tetragonal Co6AlGe in P4/mmm
functional: r2SCAN
Co 3d orbital occupancy per atom: 7.8
barycentre of the filled part of the Co 3d band referenced to the Fermi energy: -2.69 eV
Al 3p orbital occupancy per atom: 2.7
barycentre of the filled part of the Al 3p band referenced to the Fermi energy: -4.15 eV
Ge 4s orbital occupancy per atom: 1.4
barycentre of the filled part of the Ge 4s band referenced to the Fermi energy: -10.16 eV

tetragonal Ti2NiPdAu2Al2 in P-4m2
functional: r2SCAN
Au 5d orbital occupancy per atom: 9.5
barycentre of the filled part of the Au 5d band referenced to the Fermi energy: -5.90 eV
Al 3p orbital occupancy per atom: 2.7
barycentre of the filled part of the Al 3p band referenced to the Fermi energy: -3.75 eV

HfZrCu2 in P4/mmm
functional: r2SCAN
magnetic moment at the Hf site: 0.22 Bohr magnetons
magnetic moment at the Zr site: 0.53 Bohr magnetons
magnetic moment at the Cu site: 0.09 Bohr magnetons

hexagonal Nb4ZnC3 in P63/mmc
functional: r2SCAN
unscreened plasma energy of the conduction electrons: 1.65 eV
minimum unscreened ħω_p over polarizations: 1.12 eV
lowest volume plasmon energy E_p: 18.10 eV
solar-weighted absorptance of an optically thick sample: 42 %
VLT (10 nm film): 14 %
width of the hyperbolic frequency range: 0.00 eV

hexagonal CaZn2 in P6/mmm
functional: r2SCAN
mean Bader charge on calcium atoms: 1.37 e
mean Bader charge on zinc atoms: -0.69 e

orthorhombic YAuSe2 in Ima2
functional: r2SCAN
elastic stiffness constant C11: 128 GPa
elastic stiffness constant C12: 45.6 GPa
elastic stiffness constant C13: 24.1 GPa
elastic stiffness constant C22: 116 GPa
elastic stiffness constant C23: 26.5 GPa
elastic stiffness constant C33: 62.5 GPa

rhombohedral Ba2AcNbO6 in R-3
functional: HSE06
calculated band-gap energy: 4.73 eV

monoclinic Ba2AlSn3 in Cm
functional: r2SCAN
interband ε_2 averaged over 800–2500 nm: 10